* As substituting for one Al atom at a depth of 5.7 Å in Al-terminated NiAl(100): rev-vdW-DF2 (remark: this method missed its lab check on pure metals; the clean slab may be magnetic; run without spin, though it may be magnetic) substitution energy (As taken from gaseous AsH3 minus 3/2 H2, Al returned to solid Al) 0.91 eV
* a shorted capacitor of polar (Pca21) Hf0.5Zr0.5O2 (111) between Pt(111) electrodes, 6 cation planes thick, ordered alloy, fcc Pt strained to fit the film, abrupt single-domain model, polarization counted from cubic fluorite, with Nb in place of all the outermost cations and 1/2 O added for each outermost cation at its top interface, polarized toward the top interface, at the interface that the polarization points away from: r2SCAN+rVV10 (remark: not checked against measurements; an electrode reconstructed; the film became distorted at an interface) areal density of contacts from the film's Zr to the electrode's Pt 8.8 per nm², shortest length of contacts from the film's Zr to the electrode's Pt 3.08 Å, mean length of contacts from the film's Zr to the electrode's Pt 3.34 Å
* the reaction N2H4* → 2 NH2* on Rh(211) precovered with 2.8 CH2CHCH2 per nm², 1.07 nm² cell: RPBE//rev-vdW-DF2 activation barrier from the adsorbed reactant 0.41 eV, reverse activation barrier from the separately adsorbed products 1.79 eV, energy of the transition state less that on the clean surface, both relative to the gas 0.94 eV
* bare cubic TaN(100), distorted, C atom (bonded to 2 H, C and Ga, and to Ta of the surface) of intact adsorbed GaEt3, coverage 0.65 per nm²: r2SCAN on r2SCAN+rVV10 geometries (remark: the thin slab distorts; the surface is metastable, as it has a lower form) Bader charge of C (ground state) -0.44 e, Bader charge of C (with the core hole, counting its charge) -1.18 e, adsorbate's gain of Bader electrons with the core hole (which overstates the charge transfer) 0.38
* (111) face of bare silver, ordered monolayer of the amine C12H27N (R-NH2 → RNH2*, R = dodecyl), Γ = 5.56 molecules nm⁻², 2/cell: BEEF-vdW on rev-vdW-DF2 geometries (remark: this kind of calculation missed its lab check; such changes were mostly too negative; not every molecule is bonded to the surface) change in work function on coating -1.67 eV
* Si-O bond breaking by H<sub>3</sub>PO<sub>4</sub>(aq) in SiO<sub>2</sub> modeled as a Si(OH)<sub>3</sub>-OSi(OH)<sub>3</sub> cluster, associative attack at 1 molar etchant, with 4 more water molecules included explicitly: B3LYP-D4/C-PCM (remark: this method missed its lab check) Gibbs energy rise at 25 °C (between the two points that set ωB97M-V's barrier) 60.9 kJ/mol
* Pt2Al3 (space group P-3m1), free-standing 1.04 nm thick (0001) film, 10 atomic layers, both faces Al-terminated and cut 0.97 Å above the next Pt layer: RPBE on rescaled r2SCAN geometries (remark: not checked against measurements) excess energy over the bulk crystal (0 K) 0.261 eV/atom, excess energy per nominal surface area (0 K) 1.33 J/m²
* (0001) face of bare ruthenium, ordered monolayer of the phosphonic acid C18H39O3P (R-PO(OH)2 → RPO3* + H2, R = octadecyl): rev-vdW-DF2 (remark: this kind of calculation missed its lab check) packing density with the lowest energy per molecule (out of 3.17, 3.97 and 4.54) 4.54 molecules/nm²
* HfO2 (space group Pca21), C on O's site next to N on O's site, charge 0, spin 1/2, on the O site with 4 Hf at a mean 2.18 Å and the O site with 4 Hf at a mean 2.18 Å, about C1 symmetry, nucleus: Hf with 6 O at 2.03 to 2.38 Å and 1 C at 2.57 Å, 2.57 Å from the atom with the most spin: r2SCAN on HSE06 geometries (remark: the electron may be partly the host's own) net spin on the atom (in its Voronoi cell) 0.046 electrons
* (0001)-oriented hexagonal La<sub>2</sub>O<sub>3</sub> with a hydroxylated surface carrying 10.0 OH sites per nm², F atom (in ClF, which has no bond to the surface; bonded to Cl) of reacted ClF3 (split into ClF2 (on La) and F (on La)), coverage = 0.83/nm2: HSE06 ΔSCF on r2SCAN+rVV10 geometries (remark: not checked against measurements; one of several forms of this termination; the surface is metastable, as it has a lower form; other products may be lower; a little less sure, as it converged slowly) core-level F 1s binding-energy shift (relative to F bonded to Cl in gaseous ClF3, a mean over 3 such atoms) -4.50 eV
* (22-43)[1-100] symmetric tilt grain boundary of hcp Hf: r2SCAN + Landauer transport (remark: this method missed its lab check) specific resistance 2.67 fΩ m², mean electron reflection probability 58.2 %, Landauer conductance per area 0.2178 ×10¹⁵ S/m²
* bare α-Al<sub>2</sub>O<sub>3</sub>(0001) treated so that O is replaced by 2 F (7.3 per nm²), recoil ejection of AlF from the surface, outward-normal kick to the whole AlF group, 1 Al-O and 2 Al-F bonds to the surface, Al 0.88 Å below the highest atom, 1.37 nm² cell, 0 K: HSE06 on r2SCAN geometries (remark: not checked against measurements) frozen-atom removal energy (to take neutral AlF far away with every atom frozen) 12.15 eV
* monoclinic Hf<sub>0.5</sub>Zr<sub>0.5</sub>O<sub>2</sub> (P21/c) missing 3.12% of its O atoms, with the resulting vacancies uncompensated, ε<sub>xx</sub> = ε<sub>yy</sub> = -2% referred to the polar phase's (001) plane, this phase's own lowest-energy orientation, one SQS realization, Hf<sub>16</sub>Zr<sub>16</sub>O<sub>62</sub>: DFT (LDA) (remark: not checked against measurements) mean static permittivity (at fixed strain) 18.1, static permittivity normal to the film (at fixed strain, with its long axis along the film's normal and its twofold axis in the film's plane) 15.3, mean optical permittivity 5.72, lowest principal static permittivity (at fixed strain) 15.2, middle principal static permittivity (at fixed strain) 18.6, highest principal static permittivity (at fixed strain) 20.5
* SiH<sub>4</sub>* → SiH<sub>3</sub>* + H* on NiSi<sub>2</sub>(111), Si-terminated, 7.8 CO nm⁻² precoverage, simulation cell of 1.15 nm² in the surface plane: RPBE//rev-vdW-DF2 (remark: the layer has a lower arrangement that the search missed; counts from the reactant's rearranged layer; the top may be too high, as its layer is in a higher form than the reactant's; the layer is metastable; only an estimate, as no saddle converged; it binds differently on the clean surface) energy of the transition state less that on the clean surface, both relative to the gas 0.14 eV
* wurtzite AlN (space group P63mc), Li on Al's site next to interstitial H, charge +1, spin 1, about Cs symmetry, nucleus: N with 3 Al at 1.90 to 1.94 Å and 1 Li at 2.03 Å, with the most spin, mean of 2 alike: hybrid DFT (HSE06) (remark: the ground state is unsure) principal ¹⁴N hyperfine value (smallest in size) -8.01 MHz, principal ¹⁴N hyperfine value (middle in size) -8.19 MHz, principal ¹⁴N hyperfine value (largest in size) 44.7 MHz, core-polarization part of the isotropic ¹⁴N hyperfine coupling -17.4 MHz
* a-InZnO (In:Zn = 1:1), O atom (bonded to 3 In and 1 Zn; 3.47 Å from the defect) at an O vacancy (charge 0; the missing O was bonded to 3 In and 1 Zn; nearest metals Zn at 1.6 Å, In at 2.0 Å, In at 2.0 Å, In at 2.9 Å and In at 3.1 Å): HSE06 on r2SCAN geometries (remark: such values missed their lab check; a learned potential made the glass) quadrupole coupling C_Q of ¹⁷O -2.74 MHz
* SiO<sub>2</sub>(101) (α-cristobalite, 4.9 Cl nm⁻²), surface Cl atom (bonded to Al of the adsorbate; 1.4 Å above the adsorbate-free surface's top heavy atom) beside reacted AlMe3 (split into C2H6AlCl (with Cl from the slab, with no bond to the surface) and CH3 (on Si)), coverage = 0.61/nm2: r2SCAN ΔSCF on r2SCAN+rVV10 geometries (remark: its lab check passed, but had no case like this; other products may be lower) core-level Cl 2p3/2 binding energy (from the vacuum level of the adsorbate-free surface, calibrated to one measured line) 204.39 eV
* h-boron nitride, boron–magnesium complex (B<sub>N</sub>–Mg<sub>B</sub>), at the measured lattice, charge 0, spin 1/2, about C1 symmetry, nucleus: N with 3 B at 1.44 to 1.45 Å, 3.15 Å from the atom with the most spin, mean of 2 alike: r2SCAN on HSE06 geometries quadrupole coupling eQVzz/h of ¹⁴N -0.06 MHz, net spin on the atom (in its Voronoi cell) 0.023 electrons
* a-GaZnO (Ga:Zn = 2:1), Zn atom (bonded to 4 O; 2.93 Å from the defect) at an O vacancy holding one H (charge +1; as H on metal; the missing O was bonded to 3 Ga; nearest metals Ga at 1.7 Å, Ga at 2.1 Å, Ga at 3.0 Å, Ga at 3.0 Å and Zn at 3.1 Å): DFT (r2SCAN) (remark: such values missed their lab check; a learned potential made the glass) quadrupole coupling C_Q of ⁶⁷Zn -32.9 MHz, field-gradient asymmetry η 0.64
* hydroxyl-covered monoclinic ZrO<sub>2</sub>(-111) with a bridging OH density of 4.5 × 10¹⁴ cm⁻², O atom (bonded to C and Si, and to Zr of the surface; accepting an H bond from O; one of 3 alike) of intact adsorbed Si(nPr)(OMe)3, coverage = 0.75/nm2: PBEsol ΔSCF on r2SCAN+rVV10 geometries (remark: not checked against measurements; a bond of the surface opens) core-level O 1s binding-energy shift (relative to O bonded to C and Si in gaseous Si(nPr)(OMe)3) -0.40 eV
* ZnO (P63mc) with La on 1.39% of the Zn sites (5.9×10²⁰ cm⁻³), periodic array of neutral dopants, at the undoped r2SCAN lattice, no spin-orbit coupling: TASK on r2SCAN geometries (remark: not checked against measurements) number of free electrons per dopant 1
* amorphous In-Ga-Zn oxide (In:Ga:Zn = 3:2:1), Zn atom (bonded to 4 O; 2.76 Å from the defect) at an O vacancy holding one H (charge -1; as H on metal; the missing O was bonded to 2 In and 2 Ga; nearest metals Ga at 1.6 Å, In at 2.1 Å, Ga at 2.2 Å, In at 2.8 Å and Zn at 3.4 Å): DFT (r2SCAN) (remark: such values missed their lab check; a learned potential made the glass; it may ionize in a larger cell; metals trap two of the electrons, and in HSE06 such forms are almost never as stable as charge +1) quadrupole coupling C_Q of ⁶⁷Zn 11.0 MHz, field-gradient asymmetry η 0.70
* shorted metal-ferroelectric-metal structure of Pca2_1 HfO<sub>2</sub>(111) with Ru(0001) as top and bottom electrodes, 6 cation planes thick, hcp Ru strained to fit the film, abrupt single-domain model, polarization counted from cubic fluorite, with 1 O removed for each outermost cation at its top interface: LDA on r2SCAN+rVV10 geometries (remark: not checked against measurements; such voltages were far off in lab checks, mostly with the wrong sign) built-in voltage (top electron barrier minus bottom, at zero displacement field) -0.33 V
* Cu replacing Al at the θ-CuAl<sub>2</sub>(001)/WC-type TaN(0001) coincidence interface (Al-terminated CuAl<sub>2</sub>, Ta-terminated TaN), antisite atom placed on the most open Al site, one per 1.08 nm², 3:15 surface cells matched, rotation angle 15°, TaN strains 0.1% and -3.7%: DFT (r2SCAN) (remark: not checked against measurements; an idealized interface, with no sites tried inside the TaN) segregation energy from a substitutional site in bulk CuAl2 (negative if bound) -0.12 eV
* NiSi (nickel monosilicide) (space group Pnma), carbon at an interstitial site (C<sub>i</sub>), most stable site, C taken from diamond: r2SCAN+rVV10 on rescaled r2SCAN geometries (remark: not checked against measurements) solution energy (without zero-point energy) 3.17 eV
* low-density amorphous InGaZnO<sub>4</sub> (5.24 g/cm³), In atom (with a share of the trapped electrons; neighbours O at 2.10, 2.25, 2.26 and 2.30 Å; nearest metal In at 2.74 Å; 1.98 Å from the defect) at an O vacancy with one H 3.9 Å away (charge -1; as H on metal; the missing O was bonded to 2 In and 1 Ga; the metals nearest to the vacant site are In at 1.6 Å, In at 2.0 Å, In at 2.9 Å, In at 3.5 Å and Ga at 3.5 Å): DFT (r2SCAN) (remark: a learned potential made the glass; metals trap two of the electrons, and in HSE06 such forms are almost never as stable as charge +1) gain of s electrons in the atom's sphere (relative to the same atom without the defect) 0.11
* reaction AlH2(N(CH3)3)* → AlH2* + N(CH3)3* on Al/Cu-terminated η2-CuAl(001) (axes b < c < a): r2SCAN+rVV10//rev-vdW-DF2 (remark: the same calculation in rev-vdW-DF2 missed its lab check) activation barrier from the adsorbed reactant 0.96 eV
* a single Ta adatom at a B step (with a triangular microfacet) of Zn(0001): transition-state theory on PBEsol (remark: the same calculation in r2SCAN+rVV10 missed its lab check on barriers; the prefactor is assumed, and may be tenfold off) rate per path of hopping on the terrace (25 °C) 3.2e-06 s⁻¹, rate per path of hopping on the terrace (100 °C) 0.019 s⁻¹, rate per path of hopping on the terrace (250 °C) 410 s⁻¹, rate per path of hopping on the terrace (400 °C) 110000 s⁻¹
* the reaction SiCl3N(C(CH3)(NCH(CH3)2))(CH(CH3)2)* → iPr-amd* + SiCl3* on Co/Si-terminated CoSi2(110), iPr-amd: N,N'-diisopropylacetamidinate: r2SCAN+rVV10//rev-vdW-DF2 (remark: the same calculation in rev-vdW-DF2 missed its lab check; a lower, chelated state may have been missed; only an estimate, as no saddle converged) activation barrier from the adsorbed reactant 1.01 eV
* P on W's site in amorphous W36Si14N50, mean over sites: PBEsol on r2SCAN geometries (remark: not checked against measurements; a learned potential made the glass; some hops don't start from their lowest state; the glass settled further at some sites; sites were chosen for an easy hop of the host's atom) barrier to hop into a neighbouring W vacancy 1.08 eV
* otherwise hydrogen-saturated 2×1 silicon (001) surface, band of the Si-H stretch of SiH3 bonded to Si (mixed with the Si-H stretch of SiH3 bonded to C; one mode per cell) at the reacting site after the step Si2H6(g) → SiH3* + SiH3* (at the two atoms of one dimer (bare Si and bare C)), lateral cell size 2.4 nm²: r2SCAN+rVV10 (remark: the product may have lower forms) harmonic wavenumber 2203 cm-1, anharmonic wavenumber (Morse estimate) 2126 cm-1, harmonic wavenumber with D in place of H 1588 cm-1
* monolayer PtSe2 on a polar monolayer of α-In2Se3-type Al2Se3, 1×1 on 1×1 cells, the polar layer strained to fit, the polar layer's dipole towards PtSe2, which lies on its fourfold side: rev-vdW-DF2 with spin-orbit coupling (remark: not checked against measurements) theoretical band gap 0.34 eV